Formula, Symmetry, System, Method, Remark, Result
beta-gallium(III) oxide, -, "La(Ga), octahedral Ga site, neutral, 1e20 defects/cm³", r2SCAN + T-matrix and Boltzmann transport, this method missed its lab check, mean phonon scattering rate at 1.5 THz due solely to defect-induced IFC changes 89 ns⁻¹; mean phonon scattering rate at 2 THz due solely to defect-induced IFC changes 39 ns⁻¹; mean phonon scattering rate at 3 THz due solely to defect-induced IFC changes 61 ns⁻¹; mean phonon scattering rate at 4 THz due solely to defect-induced IFC changes 90 ns⁻¹; mean phonon scattering rate at 6 THz due solely to defect-induced IFC changes 78 ns⁻¹
dissociation of SiBrI3* into SiBrI2* and I* on the Si-terminated TiSi(210) surface (lattice parameters b < c < a), -, -, RPBE//rev-vdW-DF2, it probably has a faster way to split; further bonds break past the saddle, transition-state energy relative to the gas-phase reactant -0.67 eV
single-atom O adsorbate on the Ir(211) facet, -, -, r2SCAN+rVV10//rev-vdW-DF2, the same calculation in rev-vdW-DF2 missed its lab check, ΔE_form (ref. H2O(g) and H2(g)) -0.23 eV
product complex of the gas-phase protolysis Cu(iPr-amd) + HI → CuI + HiPr-amd, -, "singlet; HiPr-amd: N,N'-diisopropylacetamidine, iPr-amd: N,N'-diisopropylacetamidinate", PW6B95-D3(BJ)//ωB97X-D3(BJ), not checked against measurements, ΔH_298 with respect to the isolated reactants -304.0 kJ mol⁻¹
adsorbate-free Cu(110), -, "recoil ejection of Cu from the surface, kick 25° from the outward normal at a random open azimuth to the Cu atom, which has 7 Cu-Cu bonds to the surface and is outermost, 0.72 nm² cell at 0 K, one trajectory after a recoil of 6.516 eV", r2SCAN molecular dynamics, -, local magnetic moment in the atomic spheres of the Cu at 130.84 fs 0.20 Bohr magnetons; local magnetic moment in the atomic spheres of the Cu at 167.59 fs 0.26 Bohr magnetons
Al3Sc, Pm-3m, "Au migration by the vacancy mechanism, on Al's site, paired with a vacancy of Al", optB86b-vdW on r2SCAN geometries, not checked against measurements, impurity–vacancy binding energy (positive if attractive) -0.07 eV
gas-phase dissociative electron attachment e⁻ + RuMeF → RuMe + F⁻, -, -, CCSD(T)//ωB97X-D3(BJ), not checked against measurements, thermochemical threshold at 0 K 1.34 eV
sublimation 1/3 In3(C2H6Sb)3(Me)6(s) → InC4H12Sb(g) (C2H6Sb has SMILES [CH3][Sb-][CH3]), -, "molecular crystal, space group P21/c, 4 formula units per primitive cell", r2SCAN-D4//rev-vdW-DF2, the same calculation in rev-vdW-DF2 missed its lab check on differences between like compounds, "static energy of sublimation ΔE_sub, phonons and molecular vibrations excluded 136.0 kJ mol⁻¹; enthalpy of sublimation at 298 K 128.9 kJ mol⁻¹"
vacant O site in a stack of non-crystalline HfO2 between Ru(0001) contacts, -, "9.3 Å from the electrode's outer plane at interface 1, in the amorphous HfO2, at a site bonded to 3 Hf, 10.5×10¹³ per cm²", HSE06, one site in one model; run without spin, defect charge state q at the Fermi level of the electrode 2 e; change in the electrode's Bader electron count caused by the defect 0.77; nearest Hf-Hf distance spanning the vacancy 3.32 Å
"In-Ga-Zn oxide (amorphous, 5:1:3 metal atomic ratio)", -, "In atom (neighbours O at 2.15, 2.15, 2.23, 2.24 and 2.32 Å; nearest metal Ga at 2.98 Å; 2.12 Å from the defect) with the most spin in its sphere at an O vacancy (charge +1; the missing O was bonded to 2 In and 2 Zn; nearest metals Zn at 1.7 Å, In at 2.1 Å, In at 2.2 Å, Zn at 2.9 Å and Zn at 3.4 Å)", r2SCAN, a learned potential made the glass; the structure isn't a minimum in HSE06; it may ionize in a larger cell; this form is never the stable one in HSE06, local s spin magnetization inside the PAW sphere 0.048 electrons; l = 1 projected spin population in the atom's PAW augmentation sphere 0.035 electrons; n_d↑ − n_d↓ in the atom's PAW sphere 0.009 electrons
amorphous Si3N4 with 4.3 NH2 and 4.3 NH per nm², -, "reaction N-H* + Hf(NMe2)4 → N-Hf(NMe2)3* + HNMe2 (Hf(NMe2)4 = tetrakis(dimethylamido)hafnium) at a full inhibitor layer of methanesulfonic acid (bound by MeSO3H + NH2* → CH3SO3* + NH3; 3.4 per nm²), 1.16 nm² cell", ωB97M-V//r2SCAN+rVV10, not checked against measurements; its edge-sharing tetrahedra may be unusually reactive; one patch of a glass that a learned potential made; the slab has a lower form, "saddle-point energy relative to the isolated reactants 0.94 eV; activation barrier relative to the adsorbed state 1.90 eV; inhibitor-induced shift in transition-state energy (inhibited minus uninhibited surface, each at its best site) 1.93 eV; reaction energy to the adsorbed products, relative to the separated reactants 0.89 eV; reaction energy between isolated reactants and isolated products -0.48 eV"
gaseous Cu(nacnac)(NH3), -, "name: ammine(N,N'-dimethyl-2,4-pentanediiminato)copper", PBE0-D3(BJ)//ωB97X-D3(BJ), not checked against measurements, vertical ionisation energy (VIE) 5.98 eV; adiabatic IE 5.90 eV
fluorinated rutile SnO2(110) surface with F coverage of 9.3 nm⁻², -, "reaction Sn* + 4 F* + 3 Hhfac(g) → Sn vacancy + SnF(hfac)3(g) + 3 HF(g) at a top Sn atom (originally bonded to 5 O and 1 F), 1.29 nm² cell", rev-vdW-DF2//r2SCAN+rVV10, r2SCAN+rVV10 missed its lab check on which materials etch; sensitive to the slab's thickness, "overall reaction energy, normalized per atom removed 4.49 eV"
16-cation-layer free-standing (110) slab of NaCl-type MgO (Fm-3m), -, bare, r2SCAN+rVV10, the same calculation in HSE06 missed its lab check; the k-mesh can miss a band edge, ionization energy from the bulk VBM averaged over both surfaces 5.83 eV
"one Cu atom on free-standing pristine monolayer h-BN, at 6% biaxial tension", -, -, HSE06+rVV10 on r2SCAN+rVV10 geometries, the same calculation in r2SCAN+rVV10 missed its lab check, "binding energy at the most stable site, relative to the free atom (positive = bound) 0.35 eV; energy at the top of the pass-through barrier, relative to the atom far from the sheet 3.63 eV"
Ru(0001) (clean surface), -, "reaction Hf(NMe2)4 → Hf(NMe2)3* + NMe2* (Hf(NMe2)4 = tetrakis(dimethylamido)hafnium) at a full inhibitor layer of methanesulfonic acid (bound by MeSO3H → CH3SO3* + ½ H2; 5.7 per nm²), 1.57 nm² cell, gas at 10 Pa", transition-state theory on optB88-vdW//r2SCAN+rVV10, "not checked against measurements; a structure isn't fully relaxed; an inhibitor lifts off the surface, over an unknown barrier; from a constrained structure, not a true saddle; includes a rearrangement of the surface; the final products' energy is unknown; the inhibitors move aside, over an unknown barrier; with estimated vibrations", "log10 of the site-normalised net rate (s⁻¹) at 150 °C, parallel reactions not considered -41.8; log10 of the site-normalised net rate (s⁻¹) at 250 °C, parallel reactions not considered -35.1; log10 of the site-normalised net rate (s⁻¹) at 350 °C, parallel reactions not considered -30.5"
nitrogen incorporated in place of oxygen in a low-density amorphous InGaZnO4 network (mass density 4.75 g/cm³), -, "at an O site originally bonded to Ga at 1.86 Å, Zn at 1.96 Å, Zn at 2.00 Å, Zn at 2.07 Å", r2SCAN, "a learned potential made the glass; not checked against measurements, and a related check on crystals missed; a single hole may be bound too weakly; one site in one model; the holes would rather be in the valence band", E_CBM - E(0/+) 1.55 eV; E(0/+) - E_VBM -0.47 eV
densified amorphous SiO2, -, "one He atom, at one cell's lowest site, centred 3.02 Å from the nearest atom of the undisturbed glass, closest contact He to O 3.03 Å, at rest", r2SCAN+rVV10, the glass is a bond-switching model, net atomic charge on He (Bader) -0.01 e; largest shift in position of a host atom 0.01 Å; strain energy E_strain of the host glass 0.00 eV
bare Rh(111) slab, -, "surface Rh atom (bonded to H and 9 Rh; level with the adsorbate-free surface's top heavy atom; one of 4 alike) beside reacted SiH2Cl2 (split into Cl2Si (on Rh) and 2 × H (on Rh)), coverage 1.01 per nm²", r2SCAN on r2SCAN+rVV10 geometries, other products may be lower, "ground-state q_Bader(Rh) 0.00 e; final-state partial charge on Rh from Bader analysis, including the charge of the core hole -0.12 e"
ZnO (zinc oxide), -, "Cu(Zn)-V(Zn), charge +1, spin 2, about C1 symmetry, nucleus: O with 3 Zn at 1.90 to 1.91 Å, 3.77 Å from the atom with the most spin", PBEsol on HSE06 geometries, the ground state is unsure; sensitive to the k-mesh, ¹⁷O Fermi contact term -1.27 MHz; anisotropic ¹⁷O hyperfine coupling constant b (A∥ = a + 2b) -3.57 MHz; ¹⁷O quadrupole coupling constant 1.77 MHz; spin-up minus spin-down electron count in the atom's Voronoi cell 0.117 electrons
anyuiite (Pb2Au), -, r2SCAN structure, r2SCAN+SOC + Boltzmann transport with a constant mean free path, the same calculation in r2SCAN missed its lab check, "normal Hall coefficient at 295 K (low field along a, negative for n-type conduction) -1.13 ×10⁻¹⁰ m³/C; low-field ordinary Hall coefficient R_H at 295 K for B ∥ c 2.68 ×10⁻¹⁰ m³/C; orientationally averaged weak-field ordinary Hall coefficient at 295 K 0.144 ×10⁻¹⁰ m³/C"
free-standing (100) slab of monoclinic (P21/c) Hf0.5Zr0.5O2 with 6 cation layers, -, "Hf and Zr in alternate planes, at -1.5% biaxial strain, bare", one-shot HSE06 on r2SCAN+rVV10 orbitals and geometries, not checked against measurements; the k-mesh can miss a band edge, E_vac − E_VBM averaged over both surfaces 8.28 eV; electron affinity averaged over both surfaces 2.95 eV; calculated energy band gap (counting any surface states) 5.3 eV
otherwise H-covered Si(110), -, "loss peak (mostly the Si-H stretch of SiH2 bonded to Cl and Si) in the infrared difference spectrum (after less before, reacting groups only, field normal to the surface, 20 cm-1 line width) of the step SiH2Cl* → SiH* + HCl(g) (at two bonded surface atoms (Si-SiH2Cl and Si-H)), 1.3 nm² cell", r2SCAN+rVV10, "not checked against measurements; this method's intensities are noisy on Si and Ge, and weak ones by twofold or more; the product may have lower forms", "lost infrared intensity, normalised to one cell and quoted for a single line of matching height 3.7 km/mol"
the reaction CHOH* → HCO* + H* on Mo(111), -, -, r2SCAN+rVV10//rev-vdW-DF2, not checked against measurements, "reaction energy E_rxn, non-interacting separate adsorbates -0.97 eV"
4H-silicon carbide, -, "Zn(Si), 4H polytype, hexagonal (h) Si site, neutral, 2 unpaired electrons, 1e20 defects/cm³", r2SCAN + T-matrix and Boltzmann transport, "this method missed its lab check; leaves out scattering by the defect's spin or reorientation; rough, as its electronic state depends on the k-points", in-plane (⊥ c) lattice thermal conductivity at room temperature 179 W/(m·K); c-axis lattice thermal conductivity κ_L at room temperature 160 W/(m·K)
amorphous Ta2O5 film surface with an areal OH density of 4.7/nm², -, "reaction O-H* + Ru(EtCp)2 → O-Ru(EtCp)* + EtCpH (Ru(EtCp)2 = bis(ethylcyclopentadienyl)ruthenium) at a full inhibitor layer of butylphosphonic acid (bound by BuPO3H2 + OH* → PC4H10O3* + H2O; 4.7 per nm²), less one molecule per cell,, 1.27 nm² cell", ωB97M-V//r2SCAN+rVV10, not checked against measurements; one patch of a glass that a learned potential made; the reference layer relaxed to a lower form; the slab has a lower form, "reaction energy to the adsorbed products, relative to the separated reactants 1.43 eV"
bare monoclinic ZrO2(-111), -, "etch step CH2F2(g) → CH2F (on 1 O) + F (on 1 Zr) (CH2F2 breaking its C-F bond), 1.33 nm² cell", HSE06-D3(BJ)//r2SCAN+rVV10, not checked against measurements, pre-reaction adsorption energy (negative = favorable) -0.69 eV; ΔE (separated reactants → product) -2.11 eV
am-Al2O3 with a surface OH concentration of 7.2 per nm², -, "F atom (bonded to Ti, and to Al of the surface) of intact adsorbed TiF4, coverage 0.90 per nm²", HSE06 ΔSCF on r2SCAN+rVV10 geometries, "not checked against measurements; one small patch, and a learned potential made the glass; the surface is metastable, as it has a lower form; partly dissociated, with a bond stretched by over 18%; a bond of the surface opens", F 1s core-electron binding energy shift (ΔCEBE) relative to F bound to Ti in an isolated TiF4 molecule -2.83 eV
aqueous cleavage of the Si-O bond of SiF3-OSi(CH3)3 (a cluster model of a silylated oxide or low-k film) by H3PO4, -, "3 further explicit waters, etchant at 1 mol/L, associative path", ωB97M-V/SMD//B3LYP-D4, "this method missed its lab check; in ωB97M-V/SMD it lies below a neighboring minimum, so is no barrier from that side", ΔG(separated reactants → H-transfer TS3) at 25 °C 24.4 kJ mol⁻¹
gas-phase dissociative electron attachment e⁻ + Rh(hfac)(CO) → Rh(CO)⁻ + hfac, -, hfac: hexafluoroacetylacetonato, B2GP-PLYP-D3(BJ)//ωB97X-D3(BJ), not checked against measurements, thermochemical threshold at 0 K 2.19 eV
gas-phase dissociative ionization e⁻ + SiH2Ph → SiHPh + H⁺ + 2 e⁻, -, -, ωB97M-V//ωB97X-D3(BJ), not checked against measurements, thermochemical threshold at 0 K 16.12 eV
AlMe3 adsorbed on bare hexagonal La2O3(0001), -, "coverage 0.83 per nm², intact", r2SCAN+rVV10, -, shortest C_ads–La_surf bond distance 3.05 Å; shortest Al_ads–O_surf bond distance 1.81 Å; largest change in Al-C bond length on adsorption 0.051 Å